{"formula": "α-cristobalite SiO2(101) surface with 4.9 single silanol groups per nm²", "case": "band of the Si-O stretch of OH bonded to Si (mixed with the motion of the slab's own bonds; bend of OH bonded to Si; the higher in wavenumber of 2 such; 6 modes per cell) at the reacting site before the step O-MoOCl3* + NH3 → O-MoOCl2(NH2)* + HCl (earlier: MoOCl4 binds at O-H and loses Cl as HCl), cell area 1.6 nm²", "xc": "r2SCAN+rVV10", "remark": "such values missed their lab check in r2SCAN+rVV10", "harmonic wavenumber of the band's lowest mode [cm-1]": 938, "harmonic wavenumber of the band's highest mode [cm-1]": 989, "harmonic wavenumber (as seen by a field normal to the surface) [cm-1]": 978, "harmonic wavenumber (as seen by a field parallel to the surface) [cm-1]": 964}